First-principles data

1. TiTaW2Co12 (Amm2), neutral Co vacancy (site 2 of 6), 32-atom cell: DFT-r2SCAN electronic DOS in a window of about ±0.4 eV centered on the Fermi energy 0.803 states/eV per atom
2. CsCl-type nickel monoaluminide, Sn at the Ni position (SnNi), on 1 of 16 sublattice sites: DFT-PBEsol electronic DOS in a window of about ±0.4 eV centered on the Fermi energy 0.370 states/eV per atom
3. dihafnium silicide (Hf2Si) (No. 140): DFT-PBEsol electronic DOS in a window of about ±0.4 eV centered on the Fermi energy 0.467 states/eV per atom
4. B4Ir3Zr (No. 176), Hf at the Zr position (HfZr), 16.7% Hf-doped: DFT-r2SCAN electronic DOS in a window of about ±0.4 eV centered on the Fermi energy 0.260 states/eV per atom